First-principles data

rev-vdW-DF2 run on interstitially dissolved O in the subsurface region of Ti₅Si₃(0001) terminated by Si and Ti, the most weakly bound atom of an adsorbed layer of 10.4 O atoms/nm² (5 per cell), with the others left on the surface, most stable site up to 2.15 Å deep finished: height of the oxygen atom over the uppermost atoms of the pristine surface = -1.37 angstrom, O–Ti nearest-neighbour distance = 2.10 angstrom, nearest-neighbor O–O distance between this atom and the rest of the layer = 2.85 angstrom, Bader charge on O = -1.38 e
r2SCAN run on zinc-blende GaAs (F-43m), As on Ga's site next to C on As's site, charge -1 finished: mean Bader charge per atom for 3 Ga atoms lying 4.3 Å from the defect center = 0.66 e, mean Bader charge per atom for 3 As atoms lying 4.7 Å from the defect center = -0.67 e
rev-vdW-DF2 run on alpha-cristobalite SiO₂ (101) surface carrying 4.9 × 10¹⁴ single silanols/cm², band of the bend of OH bonded to Hf (mixed with the bend of OH bonded to Hf and Si; Hf-O stretch of OH bonded to Hf; the lower in wavenumber of 2 such; one mode per cell) at the reacting site after the step Hf-O-H* + SiMe3(NMe2) → Hf-O-SiMe3* + HNMe2 (earlier: HfCl4 binds at O-H and loses Cl as HCl, then H2O replaces the grafted group's Cl with OH, releasing HCl (three times)), 1.6 nm² cell (remark: such values missed their lab check in r2SCAN+rVV10; another conformer than in r2SCAN+rVV10; the product may have lower forms; less sure, as it couples to atoms that were held) finished: harmonic wavenumber = 518 cm-1
r2SCAN on r2SCAN+rVV10 geometries run on amorphous phase of ZrSiO₄, reaction Zr-O + NH3 → Zr-NH2 + H-O of one molecule with one Zr-O bond, at one 1.93 Å bond picked for a low transition state and for a low product, with the attacked Zr bonded to 7 O, and the leaving O to 2 Zr at an angle of 116° to the bond (remark: not checked against measurements; a learned potential made the glass; other bonds change too; the search is unsure in glasses with a metal) finished: reactant complex energy with respect to the isolated molecule and the empty glass = -0.52 eV
r2SCAN+rVV10 run on GaEt3 adsorbed on θ-TaN(0001), with a full layer of NH in the places of the next N, coverage 1.12 per nm², intact (remark: an idealized termination) finished: net Bader charge of the adsorbate = -0.02 e, adsorption-induced work function change = 0.12 eV
PBEsol ΔSCF on r2SCAN+rVV10 geometries run on amorphous Si3N4 with 4.3 F and 4.3 NH per nm², surface N atom (bonded to H and 2 Si, and to B of the adsorbate; 0.8 Å below the adsorbate-free surface's top heavy atom) beside intact adsorbed BCl3, coverage 0.86 per nm² (remark: its lab check passed, but had no case like this; one small patch, and a learned potential made the glass; the surface is metastable, as it has a lower form) finished: N 1s core-level binding energy (CLBE, from the surface's pre-adsorption vacuum level, aligned to one measured peak) = 404.25 eV, ΔE_B(N 1s) relative to the substrate line = 1.32 eV
LAK on r2SCAN geometries run on Zn₂SnO₄ (P₄₁₂₂) with W replacing 12.5% of the Zn atoms, i.e. 3.1×10²¹ W atoms per cm³, periodic array of neutral dopants, site beside 6 O, at the undoped r2SCAN lattice, site symmetry 2, no spin-orbit coupling (remark: not checked against measurements) finished: M_tot per dopant = 3.02 Bohr magnetons, local magnetic moment of W = 2.32 Bohr magnetons, spin magnetic moment on the atoms coordinating W = 0.17 Bohr magnetons
HSE06 on r2SCAN geometries run on amorphous indium gallium zinc oxide with an atomic ratio of In:Ga:Zn = 2:1:3, O atom (bonded to 1 In, 1 Ga and 2 Zn; 2.81 Å from the defect) at an O vacancy (charge 0; the missing O was bonded to 2 In and 1 Zn; nearest metals Zn at 1.3 Å, In at 2.1 Å, In at 2.2 Å, Ga at 2.9 Å and Ga at 3.0 Å) (remark: such values missed their lab check; a learned potential made the glass) finished: electric quadrupole coupling constant C_Q of the O-17 nucleus = 2.25 MHz
rev-vdW-DF2//r2SCAN+rVV10 run on Ge(111), with one H on each top Ge atom, etch step (*Ge)Ge(OH)3 + H(g) → *Ge• + GeH(OH)3(g) (H• breaking the last Ge-Ge back bond), 1.25 nm² cell (remark: r2SCAN+rVV10 missed its lab check on barriers; no saddle was found; semilocal DFT tends to lower or remove radicals' barriers) finished: overall energy barrier, desorption included (largest energy rise from any state to any later state) = 0.30 eV
rev-vdW-DF2 run on CH₃CH₂OH* → CH₂CH₂OH* + H* on Ru(0001) with 3.1 nm⁻² of preadsorbed N,N'-dimethylacetamidinate, 1.59 nm² cell, Me-amd: N,N'-dimethylacetamidinate (remark: this method missed its lab check on clean surfaces' barriers) finished: activation barrier relative to the adsorbed reactant = 1.09 eV, transition-state energy relative to the separately adsorbed products = 0.60 eV, E_a,app (from the gas-phase reactant) = 0.64 eV
r2SCAN+rVV10 run on P42/nmc-phase HfO₂ whose cation sites are 6.25% La and whose O sites are 1.56% vacant, the vacancies compensating the dopant, clamped to the polar phase's (111) plane at +3% biaxial strain, in its own lowest orientation, one quasi-random Hf30La2O63 cell (remark: not checked against measurements; the tetragonal cell is distorted, and is tetragonal only on average) finished: average ion-clamped dielectric constant ε_∞ = 4.63
r2SCAN run on cubic AlNi (Pm3̄m), vacancy-mediated Ru diffusion, starting from Ru on Al's site and a vacancy of Al, whose lowest pair has Ru moved to Ni's site (remark: this method missed its lab check; a lower, disordered structure isn't counted; an upper bound) finished: activation energy for diffusion with a frozen-in vacancy concentration = 1.94 eV